{"formula": "BPH", "sg": "R3m", "xc": "r2SCAN", "net spin moment [μB per atom]": 0.0}
{"formula": "Mg3Al4As6S8Br2", "sg": "P-3m1", "xc": "r2SCAN+rVV10", "crystal density [g/cm3]": 3.32, "cohesive energy (E_coh) [eV per atom]": 3.93}